Calculations on orthorhombic Sr2HfTiO6 in Amm2 with r2SCAN (remark: doubtful) yield an electron effective mass m* of 2.85 m_0.
Calculations on Cs2ZrBr3I3 in R3m (+1% biaxial strain in the (0001) plane) with r2SCAN (remark: doubtful) yield an electron effective mass m* of 1.59 m_0.
Calculations on tetragonal Na2CaH2Cl2 in P4/mmm with PBE+D3(BJ) yield an electron effective mass m* of 0.62 m_0.
Calculations on rhombohedral SrPbAsI in R3m with rev-vdW-DF2 yield an electron effective mass m* of 0.37 m_0.